First-principles data

GeSb2Te4, nanosheet, lattice fixed to that of SnSb2Te4 by HSE06@PBE → ionization potential (IP) 5.26 eV
ScAsSe2Te, sheet, on the lattice of ScSbSe2Te by PBE (remark: doubtful) → ionization potential (IP) 5.00 eV